Calculations on a surface Cu atom (bonded to 9 Cu, and to Ge of the adsorbate; level with the adsorbate-free surface's top heavy atom) beside intact adsorbed GeCl2 on bare (111)-oriented copper surface (coverage 1.14 per nm²) with r²SCAN on r²SCAN+rVV10 geometries (remark: at best metastable, as a reacted form is lower) yield a Bader charge on Cu in the ground state of -0.12 e and a final-state partial charge on Cu from Bader analysis, including the charge of the core hole of 0.38 e.